- AgNbWO6 [F-43m], temperature: 600: self-consistent phonons (a learned potential corrected by r2SCAN+U, on DFT's structure as the potential relaxed it when warm) dynamical stabilization temperature from SCPH with an r2SCAN+U-corrected potential 570 K, degree of anharmonicity σ at 600 K excluding zero-point motion (SCPH, potential corrected to r2SCAN+U) 0.64